Within HSE06, hexagonal ordered KBr0.5Cl0.5 (P-6m2) (remark: doubtful: it includes the strain energy of another functional's geometry) is found to have an energy relative to the composition-weighted average of KCl and KBr in their P63/mmc forms of 9.131 meV atom⁻¹.